First-principles data

With CHGNet 0.3.0 (machine-learned potential), we obtain for CaCu5-type LaCo5 in P6/mmm (+2% biaxial strain in the (0001) plane) an energy relative to the unstrained cell of 5.402 meV/atom and a mean in-plane stress, positive in tension of 3.079 GPa.